Simulation summary

at 0 K, PBEsol run on RbGeCl3 in R3m finished: largest clamped Pockels coefficient r = 73.81 pm/V, largest clamped n³r = 921.1 pm/V, largest clamped n³r over the permittivity along the field = 24.94 pm/V
at 0 K, the Pockels tensor run on triclinic K4Ge2SiTe6 in P-1, triclinic finished: largest clamped Pockels coefficient r = 0.00 pm/V, largest clamped n³r over the permittivity along the field = 0.00 pm/V, clamped n³r in the best direction = 0.0 pm/V
at 0 K, r2SCAN run on triclinic LaVN3 in P1, triclinic finished: largest clamped Pockels coefficient r = 9.88 pm/V, clamped n³r over the permittivity along the field in the best direction = 14.38 pm/V, largest clamped n³r = 353.1 pm/V
at 0 K, r2SCAN run on monoclinic LiGeTaO5 in Cc, monoclinic finished: largest clamped Pockels coefficient r = 21.05 pm/V, clamped n³r in the best direction = 164.0 pm/V, largest clamped n³r over the permittivity along the field = 5.68 pm/V